Simulation summary

Q: What does DFT (PBEsol) give for the Hf2CPo(0001) surface (space group P6_3/mmc)?
A: The electron work function is 4.3 eV.

Task: estimate the DFT (r2SCAN) result for the (100) surface of BaZnGe3 (space group I4mm).
Answer: electron work function 3.6 eV

Task: estimate the r2SCAN+rVV10 result for the (105) surface of Cu3Au2 (space group I4/mmm).
Answer: electron work function 4.9 eV

Q: What does r2SCAN+rVV10 give for the BaBe8As2P4(001) surface (space group I-4m2)?
A: The electron work function is 2.0 eV.

Q: What does r2SCAN+rVV10 give for the Sc3PbBiTe(10-10) surface (space group P6_3mc)?
A: The electron work function is 4.1 eV.

Q: What does DFT (r2SCAN) give for the NbGa2Al(110) surface (space group I4/mmm)?
A: The electron work function is 4.1 eV.

Q: What does DFT (r2SCAN) give for the RbAg2Au3(201) surface (space group Cmmm)?
A: The electron work function is 3.6 eV.

Q: What does DFT (r2SCAN) give for the ScMoC2(10-10) surface (space group P6_3/mmc)?
A: The electron work function is 3.6 eV.

Q: What does DFT (r2SCAN) give for the hexagonal Ti5Si3(10-12) surface?
A: The electron work function is 4.1 eV.
Experimentally, Ti5Si3 (P63/mcm) has a work function of 3.71 eV.

Task: estimate the DFT (r2SCAN) result for the Rb3Au3Zn4(001) surface (space group P2_1/m).
Answer: electron work function 1.4 eV

Task: estimate the DFT (r2SCAN) result for the Nd4Zn12PbSnGe4(010) surface (space group Pmm2).
Answer: electron work function 3.8 eV

Task: estimate the DFT (r2SCAN) result for the DyCo2B2(001) surface (space group I4/mmm) (different surface termination, without spin polarization).
Answer: electron work function 2.0 eV